According to HSE, a (112̄0)-oriented surface of CdSnO₃ (R3c) (d_slab = 8.3 Å) has an E_surf of 1.2 J m⁻².
At the GGA-PBEsol level, a (0001)-oriented surface of Pt₃Ag₂ (P3̄m1) (d_slab = 11.8 Å) shows an E_surf of 1.3 J m⁻².
At the PET-MAD-S 1.6 (machine-learned potential) level, a (112̄0)-oriented surface of CdZn₃S₂Te₂ (P3m1) (d_slab = 8.3 Å) shows an E_surf of 0.3 J m⁻².
According to r2SCAN+SOC, a (112̄0)-oriented surface of Ba₂Pt₆GaAs (R3̄m) (d_slab = 13.4 Å) (remark: doubtful: it includes the strain energy of another functional's geometry) has an E_surf of 0.9 J m⁻².